[DFT-r2SCAN] Mg segregated at the Σ9 (221)[1-10] symmetric tilt grain boundary in fcc Rh, solute at its minimum-energy site, area per solute 0.87 nm²: shortest Mg-Rh distance from the solute = 2.69 Å, Bader charge of the Mg solute = 1.62 e, Voronoi volume of the Mg solute = 14.2 Å³